DFT results

formula & symmetry & method & electronic density of states at the Fermi level N(E$_F$) [per eV per atom] \\
\hline
La$_6$Ga$_5$Al & Immm, #71 & DFT-r2SCAN & 0.40 \\